DFT results

## ordered Ge0.2Si0.8C (space group I-4, no. 82)
PET-MAD-S 1.6 (machine-learned potential) results
E_f: -0.20 eV atom⁻¹